(001)Si/SiO<sub>2</sub> structure, O atom (bonded to 2 Si at 1.58 to 1.81 Å with an angle of 139°; 0.0 Å from the defect's centre; 4.0 Å into the amorphous SiO2 from the interface) at an O dangling bond (backed by one Si) (charge -1; 4.0 Å into the amorphous SiO2 from the interface) in a stack
functional: PBEsol ΔSCF on HSE06 geometries
remark: atoms' shifts narrowly missed their lab check; one small model of the interface
ΔE<sub>B</sub>(O 1s) referenced to the average line position inside the a-SiO<sub>2</sub> layer without the defect: -2.48 eV
initial-state contribution to the O 1s core-level shift relative to the mean line position inside defect-free amorphous SiO<sub>2</sub>: -2.09 eV
final-state contribution to the O 1s core-level shift relative to the mean line inside defect-free amorphous SiO<sub>2</sub>: -0.39 eV

surface dissociation step O<sub>2</sub>(ad) → 2 O(ad) on rhodium(111) with a pre-existing chlorine coverage of 6.0 atoms per nm², surface cell area 1.01 nm²
functional: harmonic transition-state theory on r2SCAN+rVV10//rev-vdW-DF2
remark: the same calculation in rev-vdW-DF2 missed its lab check on clean surfaces' barriers; the slab's lower magnetic state isn't used
200 °C forward rate constant, log10(k/s⁻¹): 9.4
300 °C forward rate constant, log10(k/s⁻¹): 10.1
400 °C forward rate constant, log10(k/s⁻¹): 10.5
log10 of the site-normalized backward rate constant in s⁻¹ at unit coverages, 300 °C: -8.9

reaction Ti(Cp)* → Ti(cyclo[CCHCHCHCH])* + H* on N/Ti-terminated TiN(100)
functional: RPBE//rev-vdW-DF2
remark: this method puts whole depositions too far uphill
ΔE of reaction with adsorbates at infinite separation: 1.21 eV

amorphous 3:1:2 indium-gallium-zinc oxide, O atom (neighbours In at 2.04 Å (which has 5 O), In at 2.07 Å (5 O), In at 2.08 Å (5 O)), pristine, quenched model 3
functional: r2SCAN ΔSCF
remark: not checked against measurements; a learned potential made the glass
O 1s chemical shift in binding energy, referenced to the average of all O sites in the defect-free film: -0.43 eV

clean Si(001)-2x1, reaction Sb2(g) → Sb2* (adsorption of a growth species), 2.36 nm² surface cell
functional: r2SCAN+rVV10
remark: not checked against measurements
adsorption energy (negative values indicate binding): -4.68 eV

a stack of GeO2 on Ge(001) (model 2), interface 2
functional: TASK
remark: one small model of the interface; the same calculation in HSE06 missed its lab check
valence band discontinuity, E<sub>v</sub>(Ge) − E<sub>v</sub>(amorphous GeO<sub>2</sub>): 2.93 eV
conduction-band discontinuity ΔE<sub>c</sub>, amorphous GeO<sub>2</sub> minus Ge: 1.57 eV

gaseous BH2(NH2), name: aminoborane
functional: binary-encounter-Bethe (BEB) theory on Hartree-Fock orbitals with an ωB97M-V threshold
remark: not checked against measurements
maximum total EI cross section: 5.07 Å²
electron energy at the ionization cross section maximum: 74 eV

gaseous IrOBr4⁺, singlet, rearranged, cation of: tetrabromooxoiridium
functional: r2SCAN-D4//ωB97X-D3(BJ)
electronic energy difference (triplet minus singlet): 0.05 eV

m-ZrO<sub>2</sub>, point defect Os<sub>Zr</sub>, μ<sub>tot</sub>(q = +1) = 3 μB, μ<sub>tot</sub>(q = 0) = 2 μB
functional: HSE06 hybrid DFT
generalised configuration coordinate offset ΔQ between the +1 and 0 charge states: 1.42 amu^½ Å
largest atom displacement on changing charge state, +1/0: 0.13 Å

clean monoclinic HfO<sub>2</sub>(-111) slab, C atom (bonded to 2 C and N) of intact adsorbed aniline, adsorbate coverage of 0.76 per nm²
functional: PBEsol ΔSCF on r2SCAN+rVV10 geometries
remark: not checked against measurements
C 1s binding energy shift vs. C bound to N and 2 C in gaseous aniline: -0.09 eV

substitutional As at the Co site 0.9 Å below the Co/Si-terminated CoSi(100) surface, relaxed As position: off-site
functional: r2SCAN+rVV10 on rescaled rev-vdW-DF2 geometries
remark: the same calculation in rev-vdW-DF2 missed its lab check on pure metals; the slab may have a lower magnetic state; the clean slab may be magnetic
As_Co defect formation energy with chemical potentials from gas-phase AsH<sub>3</sub> minus 3/2 H<sub>2</sub> for As and the ferromagnetic elemental solid for Co: -0.54 eV

a-Ga-Zn-O (cation ratio Ga:Zn = 1:2), Ga atom (neighbours O at 1.80, 1.87, 1.88 and 1.88 Å; nearest metal Zn at 2.99 Å; 4.92 Å from the defect) at an O vacancy (charge +1; the missing O was bonded to 3 Ga; nearest metals Ga at 1.6 Å, Ga at 1.9 Å, Ga at 2.4 Å, Zn at 3.5 Å and Zn at 3.7 Å)
functional: r2SCAN meta-GGA
remark: not checked against measurements; a learned potential made the glass; this method's Ga and In couplings were 30 to 70% too small in two measured radicals; the isotropic part lacks core polarization; this form is never the stable one in HSE06
A<sub>iso</sub>(⁶⁹Ga): 30.8 MHz
principal ⁶⁹Ga hyperfine coupling constant of smallest magnitude: 27.9 MHz
intermediate-magnitude ⁶⁹Ga A-tensor principal component: 28.1 MHz
gallium-69 principal hyperfine parameter A of largest magnitude: 36.3 MHz